Calculated properties

* brookite (titanium dioxide), biaxial ε∥ = +0.75%, (001) plane: r²SCAN calculated smallest direct gap 2.670 eV [measured: unstrained TiO2 (brookite, Pbca): band gap = 3.26 eV]
* Tl2CdSiS4 [I-42m, #121]: PBEsol mean electron effective mass 0.38 electron masses
* PtPd3Fe4 [I4/mmm, #139], alternating spin-up and spin-down (100) planes: r²SCAN net magnetic moment 0.00 μB per atom
* GaSe2 [P1, #1], +2.4% [100] uniaxial strain: HSE06 volume 27.1 Å³ per atom
* In3GaPAs3 [Cm, #8], biaxial ε∥ = -2%, (001) plane: SevenNet-0 (machine-learned potential) energy relative to the unstrained cell 5.316 meV/atom, mean in-plane stress, positive in tension -1.565 GPa
* Cs2CrF4 [I4/mmm]: HSEsol (remark: not the ground state) volume 19.2 Å³ per atom
* MnCo2Zn3 [Cmmm, #65]: BEEF-vdW density of states within about 0.2 eV of the Fermi level 0.766 states/eV per atom, spin polarisation near the Fermi level -57.48 %, largest spin moment on one atom 3.072 μB
* Bi4O3Te3 [R3m, #160]: rev-vdW-DF2 formation energy -0.59 eV per atom